Calculated properties

Compound, System, Theory, Remark, Total electron-impact ionization cross section at 8 eV [Å²], Total electron-impact ionization cross section at 10 eV [Å²], Total electron-impact ionization cross section at 12 eV [Å²], Total electron-impact ionization cross section at 15 eV [Å²], Total electron-impact ionization cross section at 20 eV [Å²], Total electron-impact ionization cross section at 30 eV [Å²]
gaseous ZrFCl, name: chlorofluorozirconium, binary-encounter-Bethe (BEB) theory on Hartree-Fock orbitals with an ωB97M-V threshold, not checked against measurements; its ionization threshold is unsure; Hartree-Fock's electronic state may differ from DFT's, 0.141, 0.571, 1.04, 2.14, 4.05, 6.46
gaseous BaI, name: barium monoiodide, binary-encounter-Bethe (BEB) theory on Hartree-Fock orbitals with an ωB97M-V threshold, "not checked against measurements; too low, as an outer core shell is left out", 3.23, 4.78, 6.91, 9.25, 11.4, 12.9
gaseous AlCl(NEt2), name: chloro(diethylamido)aluminium, binary-encounter-Bethe (BEB) theory on Hartree-Fock orbitals with an ωB97M-V threshold, not checked against measurements, 0.0616, 0.489, 1.08, 2.83, 7.05, 13.0
gaseous Ni(CO)2(OH2), name: aquadicarbonylnickel, binary-encounter-Bethe (BEB) theory on Hartree-Fock orbitals with an ωB97M-V threshold, not checked against measurements; its ionization threshold is unsure; Hartree-Fock's electronic state may differ from DFT's, 0.0679, 0.250, 0.573, 1.13, 2.59, 5.78
gaseous HfF(NH2), name: amidofluorohafnium, binary-encounter-Bethe (BEB) theory on Hartree-Fock orbitals with an ωB97M-V threshold, not checked against measurements; Hartree-Fock's electronic state may differ from DFT's; the spin-orbit correction may lower a closed shell slightly too much, 0.306, 1.15, 1.89, 2.92, 4.45, 6.50
gaseous Ni(CO)3(SMe2), name: tricarbonyl(dimethyl sulfide)nickel, binary-encounter-Bethe (BEB) theory on Hartree-Fock orbitals with an ωB97M-V threshold, not checked against measurements; its ionization threshold is unsure; Hartree-Fock's electronic state may differ from DFT's, 0.0630, 0.314, 0.738, 1.64, 4.44, 10.3
gaseous Bi(SiH3)2, name: bis(silyl)bismuth, binary-encounter-Bethe (BEB) theory on Hartree-Fock orbitals with an ωB97M-V threshold, not checked against measurements, 0.0708, 0.760, 2.12, 4.42, 7.99, 12.3
gaseous Ru(C4H6)(CO), name: (butadiene)(carbonyl)ruthenium, binary-encounter-Bethe (BEB) theory on Hartree-Fock orbitals with an ωB97M-V threshold, not checked against measurements; Hartree-Fock's electronic state may differ from DFT's, 0.0875, 0.564, 1.64, 3.52, 7.08, 12.5
gaseous GeH2(SMe2), name: (dimethyl sulfide)dihydridogermanium, binary-encounter-Bethe (BEB) theory on Hartree-Fock orbitals with an ωB97M-V threshold, not checked against measurements, 0.0491, 0.848, 1.89, 3.72, 6.81, 11.1
gaseous TaCl4, name: tantalum tetrachloride, binary-encounter-Bethe (BEB) theory on Hartree-Fock orbitals with an ωB97M-V threshold, not checked against measurements; Hartree-Fock's electronic state may differ from DFT's, 0.0233, 0.233, 0.425, 1.48, 5.50, 10.7
gaseous Cu(acac)(OH2), name: (acetylacetonato)(aqua)copper, binary-encounter-Bethe (BEB) theory on Hartree-Fock orbitals with an ωB97M-V threshold, not checked against measurements; its ionization threshold is unsure; Hartree-Fock's electronic state may differ from DFT's, 0.135, 0.630, 1.17, 2.34, 5.63, 11.3
gaseous InMe2(OH2), name: aquadimethylindium, binary-encounter-Bethe (BEB) theory on Hartree-Fock orbitals with an ωB97M-V threshold, not checked against measurements, 0.403, 0.963, 1.66, 2.86, 5.52, 9.17
gaseous RuCp(allyl)(CO), name: (allyl)(carbonyl)(cyclopentadienyl)ruthenium, binary-encounter-Bethe (BEB) theory on Hartree-Fock orbitals with an ωB97M-V threshold, not checked against measurements; Hartree-Fock's electronic state may differ from DFT's, 0.0670, 0.642, 1.92, 4.24, 9.17, 17.0
gaseous WO(NH2)2, name: diamidooxotungsten, binary-encounter-Bethe (BEB) theory on Hartree-Fock orbitals with an ωB97M-V threshold, not checked against measurements; Hartree-Fock's electronic state may differ from DFT's, 0.210, 0.766, 1.28, 2.47, 4.71, 8.00
gaseous Sn(CF3), name: (trifluoromethyl)tin, binary-encounter-Bethe (BEB) theory on Hartree-Fock orbitals with an ωB97M-V threshold, not checked against measurements, 0.0487, 0.495, 1.05, 1.81, 3.01, 5.25
gaseous Rh(Me-amd)(CO), "name: carbonyl(N,N'-dimethylacetamidinato)rhodium", binary-encounter-Bethe (BEB) theory on Hartree-Fock orbitals with an ωB97M-V threshold, not checked against measurements; Hartree-Fock's electronic state may differ from DFT's, 0.167, 0.745, 1.69, 3.60, 7.86, 14.7
gaseous SiH3(NsBu2), name: (di-sec-butylamino)silane (DSBAS), binary-encounter-Bethe (BEB) theory on Hartree-Fock orbitals with an ωB97M-V threshold, not checked against measurements, 0.00298, 0.376, 0.741, 2.78, 8.69, 17.7
gaseous LuF, name: lutetium monofluoride, binary-encounter-Bethe (BEB) theory on Hartree-Fock orbitals with an ωB97M-V threshold, not checked against measurements; Hartree-Fock's electronic state may differ from DFT's, 0.285, 1.11, 1.79, 2.54, 3.51, 4.65
gaseous Mo(NtBu)2(OH), name: bis(tert-butylimido)(hydroxo)molybdenum, binary-encounter-Bethe (BEB) theory on Hartree-Fock orbitals with an ωB97M-V threshold, not checked against measurements; Hartree-Fock's electronic state may differ from DFT's, 0.0467, 0.320, 0.987, 3.17, 9.58, 19.4
gaseous VO, name: vanadium monoxide, binary-encounter-Bethe (BEB) theory on Hartree-Fock orbitals with an ωB97M-V threshold, not checked against measurements; Hartree-Fock's electronic state may differ from DFT's, 0.178, 0.645, 1.02, 1.71, 2.84, 4.13
gaseous HfBr3, name: hafnium tribromide, binary-encounter-Bethe (BEB) theory on Hartree-Fock orbitals with an ωB97M-V threshold, not checked against measurements; Hartree-Fock's electronic state may differ from DFT's, 0.0199, 0.284, 0.575, 3.24, 7.49, 12.2
gaseous GaMe(O2CH), name: (formato)(methyl)gallium, binary-encounter-Bethe (BEB) theory on Hartree-Fock orbitals with an ωB97M-V threshold, not checked against measurements, 0.0155, 0.282, 0.556, 1.23, 3.14, 6.22
gaseous Ni(CO)(CNMe), name: carbonyl(methyl isocyanide)nickel, binary-encounter-Bethe (BEB) theory on Hartree-Fock orbitals with an ωB97M-V threshold, not checked against measurements; its ionization threshold is unsure; Hartree-Fock's electronic state may differ from DFT's, 0.188, 0.450, 0.910, 1.66, 3.58, 7.17
gaseous Si(SiH3)3, name: tris(silyl)silicon, binary-encounter-Bethe (BEB) theory on Hartree-Fock orbitals with an ωB97M-V threshold, not checked against measurements, 0.0601, 0.473, 1.29, 3.59, 7.95, 13.6